| formula | space group | system | method | solution energy of Fe [eV] | enthalpy of dissolution per Fe atom at saturation [eV] | volume change per Fe solute atom [Å3] |
|---|---|---|---|---|---|---|
| Hf6ScN8 | Fm-3m, #225 | Fe at infinite dilution | DFT-r2SCAN | 1.16 | 1.16 | -5.8 |
| Hf3N | R-3c, #167 | Fe at infinite dilution | DFT-r2SCAN | 1.33 | 1.69 | 11.0 |
| MoSi | P4/nmm, #129 | Fe at infinite dilution | DFT-r2SCAN | 0.78 | 0.91 | -3.7 |